compound & symmetry & functional & incompressibility [GPa] \\
\hline
ZnAlAsS & R3m & r2SCAN meta-GGA & 74 \\
BaCaFe2N2 (barium calcium iron nitride) & P-4m2 & r2SCAN meta-GGA & 88 \\
Tb5YN4 (terbium yttrium nitride) & P-3m1 & DFT (PBEsol) & 99 \\
intermetallic Mn3Ni2Zn & C2/m & r2SCAN meta-GGA & 126 \\
CsNiO2 (cesium nickel oxide) & C2/m & r²SCAN+U & 35 \\
BiAl2S4 (bismuth aluminum sulfide) & P4/nnc & r²SCAN+rVV10 & 29 \\
Rh3Sn2Ge & P-62m & r2SCAN meta-GGA & 152 \\
intermetallic KBaBi & P63/mmc & r²SCAN+rVV10 & 23 \\